Compound; System; Method; Remark; Result
amorphous InGaZnO4 with 6.9 OH per nm²; "surface O atom (bonded to Ga and In, and to Zn of the adsorbate; 2.2 Å below the adsorbate-free surface's top heavy atom) beside intact adsorbed ZnCl2, coverage 0.86 per nm²"; PBEsol ΔSCF on r²SCAN+rVV10 geometries; "its lab check passed, but had no case like this; one small patch, and a learned potential made the glass; the surface is metastable, as it has a lower form; a bond of the surface opens"; "O 1s binding energy (referenced to the vacuum level of the adsorbate-free surface, calibrated to one measured line) 535.26 eV; XPS chemical shift of O 1s from the substrate component 0.62 eV"
an isolated pair of neutral As and Hf atoms; lowest electronic state found, classical scattering by the repulsive part of the potential, by centre-of-mass energy; scalar-relativistic MP2; "not checked against measurements; less sure, as one determinant describes the pair poorly"; "MTCS at 100 eV 4.64 Å²; MTCS at 300 eV 2.96 Å²; MTCS at 1000 eV 1.67 Å²"
TiSi2(131) surface step SiCl2(ad) → SiCl(ad) + Cl(ad) (Strukturbericht C54, Si/Ti-terminated, cell edges a < b < c); -; rev-vdW-DF2; -; "stretched Si-Cl bond length in the TS geometry (bond breaking) 2.56 Å; transition-state imaginary-mode wavenumber with immobile slab atoms, sign dropped 41 cm⁻¹; Q_ads^TS (Bader, net) -0.87 e; ΔZPE‡ (forward) 0.00 eV"
F interstitial in an amorphous In-Zn mixed oxide (In:Zn = 2:1 by moles of metal); fluoride site at q = -1, F–In bond lengths 2.17 and 2.24 Å, Fermi level at the CBM, referenced to ½F2; HSE06; "a learned potential made the glass; not checked against measurements; one site in one model"; defect formation energy, q = -1 -2.37 eV
isolated system of one neutral aluminum atom and one neutral tungsten atom; lowest state found, referenced to the free atoms; scalar-relativistic PBE0; "not checked against measurements; lacks spin-orbit coupling, which matters here"; "V(r = 0.9 Å) 178.0 eV; V(r = 1 Å) 115.0 eV; V(r = 1.1 Å) 74.03 eV; V(r = 1.2 Å) 47.62 eV; V(r = 1.3 Å) 30.98 eV; V(r = 1.4 Å) 20.38 eV"
zinc oxide; substitutional Mg impurity at the Zn site, defect conc. 1E20/cm³, charge 0; HSE06 (partly with r²SCAN force constants) + T-matrix and Boltzmann transport; "the same calculation in r2SCAN missed its lab check; the longest shear waves are probably too slow"; "average phonon-defect scattering rate at 0.5 THz due to force-constant changes only 0.0010 ns⁻¹; average phonon-defect scattering rate at 1 THz due to force-constant changes only 0.010 ns⁻¹"
the gas-phase dissociative ionization e⁻ + nBuSH → nBu⁺ (rearranged) + SH + 2 e⁻; parent molecule: 1-butanethiol; r²SCAN-D4//ωB97X-D3(BJ); not checked against measurements; 0 K thermochemical threshold energy 10.00 eV
single Rh atom on unsupported pristine trigonal-prismatic (1H) monolayer MoS2 at 6% equibiaxial tensile strain; at its adsorption site; r²SCAN+rVV10; this method missed its lab check; magnitude of z relative to the sheet midplane 2.59 Å
gas-phase reaction Hf(CH3O)(MeCp)2(CH3) + Si(NH2)4 → Hf(NHSi(NH2)3)(CH3O)(MeCp)2 + CH4; "second reactant: a molecular model of an amino group; surface modeled: silicon nitride"; r²SCAN-D4//ωB97X-D3(BJ); not checked against measurements; 298 K reaction enthalpy -103.3 kJ mol⁻¹
t-phase ZrO2 (P42/nmc) with 6.25% Mn (cation-site basis) and 3.12% compensating O vacancies (O-site basis); fully relaxed, single Zr30Mn2O62 SQS; LDA; the same calculation in r2SCAN+rVV10 missed its lab check; total energy relative to the ferroelectric orthorhombic phase (Pca21) -26.2 meV per formula unit
homogeneous gas reaction SiH4 + H → SiH3 + H2 (abstraction by H); -; CCSD(T)//ωB97X-D3(BJ); -; 298 K reaction enthalpy -51.2 kJ mol⁻¹
hydroxylated α-Al2O3(0001) surface (15.3 bridging OH nm⁻²); "reaction O-H* + O-SiH2Cl* → (O)2SiH2* + HCl (later ligand exchange; following O-H* + SiH2Cl2 → O-SiH2Cl* + HCl; the grafted Si is bonded to one O of the surface), slab model with a 1.37 nm² lateral cell"; rev-vdW-DF2//r²SCAN+rVV10; not checked against measurements; "reaction energy to the separated products 0.73 eV; reaction energy ΔE before by-product desorption, products adsorbed 0.42 eV; desorption energy of the volatile product 0.31 eV"
gas-phase ion-pair formation e⁻ + RuCpEt → RuEt⁺ (rearranged) + Cp⁻ + e⁻; -; r²SCAN-D4//ωB97X-D3(BJ); not checked against measurements; 0 K thermochemical threshold energy 9.17 eV
an N vacancy near the interface of SiO2 on GaN(1-100); 4.4 Å into the GaN from interface 2, at a site bonded to 4 Ga; HSE06; "one site in one model; this method missed its lab check"; "Fermi level position above the GaN VBM where the stable charge state changes between +3 and +1 0.35 eV; Ec − E(+3/+1), GaN 2.86 eV; +3/+1 trap level above the valence band edge of amorphous SiO2 1.62 eV; Ec − E(+3/+1), amorphous SiO2 5.85 eV; Fermi level position above the GaN VBM where the stable charge state changes between +1 and 0 2.97 eV; Ec − E(+1/0), GaN 0.24 eV"
ZnF2(110) plus one ZnF2 unit; reaction Zn(CH3)2* → Zn(CH3)2(g) at the added Zn atom (originally bonded to 5 F), periodic surface cell, 1.65 nm² in area; RPBE//r²SCAN+rVV10; "not checked against measurements; a state may be metastable"; etch product desorption energy -0.51 eV
the gas-phase dissociative electron attachment e⁻ + i-C3F7CN → CF3CF(CF2)CN + F⁻; parent molecule: heptafluoroisobutyronitrile; r²SCAN-D4//ωB97X-D3(BJ); not checked against measurements; 0 K thermochemical threshold energy 1.85 eV